First-principles data

1. step AlH(CH3)2* + CuCl* → AlH(CH3)2Cl* + Cu* on the η2-CuAl(001) surface terminated by Al/Cu (setting b < c < a): harmonic transition-state theory on rev-vdW-DF2 (remark: this method missed its lab check on barriers) log₁₀(k_1/s⁻¹), forward step, per site with θ = 1 for each adsorbed reactant, T = 200 °C 6.4, log₁₀(k_1/s⁻¹), forward step, per site with θ = 1 for each adsorbed reactant, T = 300 °C 7.4, log₁₀(k_1/s⁻¹), forward step, per site with θ = 1 for each adsorbed reactant, T = 400 °C 8.1, log10 of the reverse reaction rate per site in s⁻¹ at unit coverages and 300 °C 8.8
2. SiO2 on strained Si0.75Ge0.25(110), lattice-matched in-plane to Si, Si dangling bond (backed by three Si, a centre of the Pb family) near the interface, 0.7 Å into the Si0.75Ge0.25 from interface 2, total charge 0, reaction: Si-H + H2O → Si-OH + H2: RPBE (remark: one path at one site in one model; the bonds that change differ from those named; the reactants have a lower arrangement; not checked against measurements) initial-state energy relative to the isolated neutral passivated site and gas-phase H2O 1.37 eV
3. 4H-silicon carbide [#186], B-for-C substitution neighboring a Be-for-Si substitution, 4H polytype, charge -2, spin 1/2, on the hexagonal site of Si and the quasi-cubic site of C, about Cs symmetry, nucleus: C with 4 Si at 1.88 to 1.91 Å, 3.08 Å from the atom with the most spin: HSE06 smallest-magnitude principal component of the carbon-13 HFC tensor 12.7 MHz, ¹³C hyperfine tensor eigenvalue with the second-largest absolute value 12.9 MHz, principal ¹³C hyperfine coupling constant of largest magnitude 21.2 MHz, core polarisation term of the ¹³C isotropic HFCC -2.68 MHz
4. amorphous Ga-Zn oxide (Ga:Zn = 1:1), Ga atom (neighbours O at 1.93, 1.94, 1.99 and 2.11 Å; H at 1.55 Å; nearest metal Ga at 2.83 Å; 1.55 Å from the defect) at interstitial H (charge -1; as H on metal; nearest metals Ga at 1.5 Å, Zn at 2.1 Å, Ga at 2.7 Å, Zn at 2.9 Å and Ga at 3.1 Å): HSE06 on r2SCAN geometries (remark: such values missed their lab check; a learned potential made the glass; usually not the lowest form at this charge) nuclear quadrupole coupling constant C_Q of ⁷¹Ga -36.9 MHz, electric field gradient asymmetry parameter 0.27
5. HZO [#7], Co-for-Hf substitution, polar orthorhombic phase, Hf and Zr in alternate (001) planes, charge -1, spin 2, about C1 symmetry, nucleus: O with 1 Co at 2.01 Å, 1 Hf at 2.02 Å and 1 Zr at 2.13 Å, 2.01 Å from the atom with the most spin: r2SCAN on HSE06 geometries nuclear quadrupole coupling constant of ¹⁷O -2.05 MHz, net unpaired spin inside the atomic Voronoi polyhedron 0.133 electrons
6. Cl⁻-mediated splitting of WO2(OH)-OWO2OH (WO3 model cluster) at its W–O bond under aqueous conditions, 3 additional explicit water molecules, 1 M etchant, pathway in which the metal first binds the incoming group: ωB97M-V/SMD//B3LYP-D4 (remark: this method missed its lab check; no saddle was found, so a constrained structure stands in for it; includes the metal's uptake of water; the metal may hold too few waters; forms with a further bridge, which can be much lower, were left out) G_rel(TS2) at 25 °C (W–O bond rupture, isolated reactants = 0) -8.0 kJ/mol
7. wurtzite AlN [P63mc], Sc on Al's site next to Ti on Al's site, in its lowest form at each charge: DD-r2SCAN (remark: not checked against measurements) transition level ε(+/0) measured from the VBM 3.95 eV, ∂(ε(+1/0) − E_VBM)/∂P 12 meV/GPa, pressure coefficient of E_C − ε(+1/0) 32 meV/GPa
8. the reaction Ru(EtCp)2* → Ru(EtCp)* + (EtCp)* on Ru(0001) precovered with 7.5 CO per nm², 1.59 nm² cell: optB88-vdW//rev-vdW-DF2 (remark: the same calculation in rev-vdW-DF2 missed its lab check on clean surfaces' barriers; DFT didn't follow the whole path) forward barrier E_a,fwd, referenced to the adsorbed reactant 1.31 eV
9. a shorted capacitor of wurtzite Al0.67Sc0.33N (0001) between Mo(110) electrodes, 8 cation planes thick, ordered alloy with zigzag chains of the rarer cation, bcc Mo strained to fit the film, abrupt single-domain model, polarized from bottom to top, with one N moved from the film's outermost layer into the electrode at the bottom interface, one per 83 Å², neutral cell, planes counted from the interface that the polarization points away from: r2SCAN+rVV10 (remark: not checked against measurements) out-of-plane polar shift between the cation and anion sublattices at cation layer 7 0.51 Å, out-of-plane polar shift between the cation and anion sublattices at cation layer 8 0.54 Å
10. InGaZnO4 [P2/m], N on O's site next to N on O's site, Ga and Zn ordered in rows, charge +1, spin 1/2, on the O site with 2 Ga and 2 Zn at a mean 1.99 Å and the O site with 2 Ga and 2 Zn at a mean 1.99 Å, about C2h symmetry, nucleus: Zn with 4 O at 1.97 to 2.25 Å and 1 N at 2.29 Å, 2.29 Å from the atom with the most spin, mean of 4 alike: HSE06 ⁶⁷Zn quadrupolar coupling constant C_Q 17.2 MHz, asymmetry parameter η 0.41, net unpaired spin inside the atomic Voronoi polyhedron 0.023 electrons, s-projected spin magnetization within the atom's PAW sphere 0.004 electrons, site-projected net spin of p character (PAW sphere) 0.007 electrons, atomic d spin population ρ_d (PAW sphere) 0.007 electrons
11. O_i close to the Ge(001)–Al2O3 boundary, 6.3 Å into the amorphous Al2O3 from interface 2, the lower (001) face of Ge against Al2O3, bonded to 1 Al + 1 O at charge 0, Fermi level at the VBM of Ge, against O2 molecules: HSE06 (remark: one site in one model; not checked against measurements) ΔE_f, charge state 0 1.68 eV
12. tetragonal hafnium silicate [#141], P-for-Si substitution neighboring a Si antisite on the Hf site, charge 0, spin 1/2, about C1 symmetry, nucleus: Hf with 8 O at 2.11 to 2.26 Å, 6.21 Å from the atom with the most spin: r2SCAN on HSE06 geometries (remark: the isotropic part lacks core polarization) ¹⁷⁷Hf Fermi contact hyperfine interaction 2.45 MHz, axial part (A∥ − A_iso)/2 of the ¹⁷⁷Hf hyperfine tensor 0.12 MHz
13. α-quartz germanium dioxide, interstitial As, in the lowest-lying minimum on its diffusion path: HSE06 (remark: a rival form or path lies close; not checked against measurements) ΔV_rel (q = -1, E_F = E_V) 34.2 Å3, trace of the relaxation volume tensor for q = -1, E_F at the CBM 25.2 Å3
14. *SiHBr → *SiH + *Br on Mo5Si3(110) (Si-terminated): harmonic transition-state theory on rev-vdW-DF2 (remark: this method missed its lab check on barriers) decadic logarithm of the forward rate coefficient in s⁻¹ at 200 °C 7.0, decadic logarithm of the forward rate coefficient in s⁻¹ at 300 °C 8.0, decadic logarithm of the forward rate coefficient in s⁻¹ at 400 °C 8.7, log10 of the reverse reaction rate per site in s⁻¹ at unit coverages and 300 °C 3.8
15. α-cristobalite SiO2(101) with a single-silanol density of 4.9 nm⁻², reaction O-SiHMe2* + NH3 → O-SiMe2(NH2)* + H2 (co-reactant's ligand exchange; following O-H* + SiH2Me2 → O-SiHMe2* + H2; the grafted Si is bonded to one O of the surface), lateral cell size 1.63 nm²: transition-state theory on HSE06-D3(BJ)//r2SCAN+rVV10 with a CCSD(T) cluster correction (remark: r2SCAN+rVV10 missed its lab check on barriers) log10 of the reaction rate per free site (s⁻¹) from the gas phase at 1 Torr and 100 °C -12.2, log10 of the reaction rate per free site (s⁻¹) from the gas phase at 1 Torr and 200 °C -9.6, log10 of the reaction rate per free site (s⁻¹) from the gas phase at 1 Torr and 300 °C -7.8, log10 of the reaction rate per free site (s⁻¹) from the gas phase at 1 Torr and 400 °C -6.6, base-10 logarithm of the forward reaction rate constant (s⁻¹) from the adsorbed complex at 100 °C -10.0, base-10 logarithm of the forward reaction rate constant (s⁻¹) from the adsorbed complex at 200 °C -5.7
16. gaseous Ni(CO)2(NCMe), name: (acetonitrile)dicarbonylnickel: ωB97X-D3(BJ) vibrational zero-point energy 1.730 eV
17. elementary step Al(CH3)Cl2* → Al(CH3)Cl* + Cl* over Al/Co-terminated CoAl(110) with 13.2 Al adatoms per nm², lateral cell area: 0.91 nm²: optB88-vdW//rev-vdW-DF2 (remark: the same calculation in rev-vdW-DF2 missed its lab check on clean surfaces' barriers; a bond is so stretched that an adsorbate may be little more than its pieces; the saddle has no imaginary mode on a rigid slab; a reactant or product has no intact minimum; further bonds break past the saddle) forward barrier E_a,fwd, referenced to the adsorbed reactant 0.35 eV
18. hexagonal lanthanum oxide, Ge-for-La substitution neighboring the O vacancy, charge 0, spin 1/2, on the O site with 4 La at a mean 2.39 Å, about Cs symmetry, nucleus: La with 6 O at 2.36 to 2.56 Å, 3.97 Å from the atom with the most spin, mean of 2 alike: DD-PBE0 on HSE06 geometries (remark: this charge is never the stable one) net unpaired spin inside the atomic Voronoi polyhedron 0.033 electrons
19. aminated m-HfO2(001) (μ-NH2: 3.8 per nm², μ-OH: 3.8 per nm²), recoil ejection of O from the surface, 12.42 eV primary knock-on atom O, 2.63 Å deeper than the outermost atom, 3 O–Hf bonds to the slab, directed along the normal toward vacuum, 1.06 nm² cell, 0 K, one simulation: r2SCAN molecular dynamics force pulling the O atom back toward the surface at 42.02 fs 1.39 eV/Å, force pulling the O atom back toward the surface at 51.02 fs 1.01 eV/Å, force pulling the O atom back toward the surface at 63.02 fs 0.42 eV/Å, force pulling the O atom back toward the surface at 75.02 fs 0.29 eV/Å
20. gas-phase formation of WCl3F3 and HF from WCl2F4 and HCl by protonolysis: PBE0-D3(BJ)//ωB97X-D3(BJ) (remark: the same calculation in ωB97M-V missed its lab check on transition metals' reaction enthalpies) 298 K reaction enthalpy 29.7 kJ/mol
21. tetragonal niobium trialuminide [#139], Mn-for-Nb substitution: r²SCAN (remark: not checked against measurements) solution energy of Mn relative to bulk Mn and bulk Nb 1.34 eV
22. Al2O3-covered, gallium-terminated GaSb(001), O atom (bonded to 2 Al at 1.69 Å with an angle of 123°; 2.5 Å into the amorphous Al2O3 from the interface) in a stack: HSE06 (remark: one small model of the interface) q_IAO(O) in the ground state -0.96 e
23. Si(100)-(2×1), with one H on each dimer atom, after adsorbing 3.4 HF per nm², 1.18 nm² cell: r2SCAN+rVV10 (remark: a rebuilt layer, which a real surface needn't reach; this method missed its lab check on level shifts) valence band maximum of the slab's upper half relative to vacuum -5.82 eV, LUMO level of the upper half of the slab relative to vacuum -4.23 eV
24. free-standing α-Al2O3(0001) slab (corundum, R-3c) with 7 cation layers, indexed on a 4.8 × 4.8 × 13.0 Å cell, 2×2 cell, bare, 2 Mg for Al and 1 O vacancy per 78 Å² cell, dopants in the second cation layer: r2SCAN+rVV10 (remark: not checked against measurements) mean change on doping in the bond vectors of cation layer 7, counted from the face near the dopants 0.00 Å
25. the reaction AlH(CH3)2* → AlH(CH3)* + CH3* on Al/Cu-terminated θ-CuAl2(101): rev-vdW-DF2 (remark: this method puts whole depositions too far uphill) energy of reaction with all species adsorbed separately -0.05 eV
26. incoming H atom adsorbed on Rh(211) with 10.1 H per nm² already on the surface, lateral cell area: 1.78 nm²: optB88-vdW//rev-vdW-DF2 (remark: the same calculation in rev-vdW-DF2 missed its lab check on clean surfaces) ΔE_form, H2(g) reference -0.34 eV
27. reaction Al(CH3CH(CH2)CH3)3I* + ZrI3* → Al(CH3CH(CH2)CH3)2I* + Zr(CH3CH(CH2)CH3)I3* on Al-terminated D023-ZrAl3(110): harmonic transition-state theory on rev-vdW-DF2 (remark: this method missed its lab check on barriers) log10 of the reverse reaction rate per site in s⁻¹ at unit coverages and 300 °C -2.1
28. B-tantalum pentoxide [#15], Ti-for-Ta substitution: r2SCAN with HSE06 band edges (remark: this method missed its lab check) most positive stable charge state 1 e
29. α-alumina [#167], C-for-O substitution neighboring a Ga-for-Al substitution, charge 0, spin 1, about C1 symmetry, nucleus: Al with 5 O at 1.83 to 2.06 Å and 1 C at 2.08 Å, 2.08 Å from the atom with the most spin: r2SCAN on HSE06 geometries ²⁷Al quadrupolar coupling constant -4.33 MHz, net unpaired spin inside the atomic Voronoi polyhedron 0.055 electrons
30. Cp adsorbed on Ir(111) precovered with 3.9 N per nm², lateral cell area: 1.03 nm²: RPBE//rev-vdW-DF2 (remark: the same calculation in rev-vdW-DF2 missed its lab check on clean surfaces) formation energy (reference species: CH4(g), H2(g)) 6.16 eV, ΔΔE_ads vs. clean surface (positive = weaker binding) 0.54 eV
31. Ga-Zn-O in the amorphous phase (Ga:Zn at. ratio 5:1), Ga atom (bonded to 4 O; 2.50 Å from the defect) at interstitial H (charge -1; as a hydroxyl; nearest metals Ga at 2.5 Å, Ga at 2.5 Å, Ga at 2.5 Å, Zn at 2.6 Å and Ga at 3.2 Å): r²SCAN (remark: such values missed their lab check; a learned potential made the glass; metals trap two of the electrons) nuclear quadrupole coupling constant C_Q of ⁷¹Ga -23.3 MHz, electric field gradient asymmetry parameter 0.39
32. interstitial N in a stack of monoclinic HfO2(010) between Mo(110) electrodes with 5.6 more O per nm², 10.3 Å from the electrode's outer plane at interface 2, in the monoclinic HfO2, 9.4×10¹³ per cm²: r²SCAN (remark: one site in one model) charge state at the electrode Fermi level -1 e, Bader electron transfer from the defect to the electrode -0.37, Bader charge on N -0.94 e, N–O bond length, the shortest bond of the N atom 1.510 Å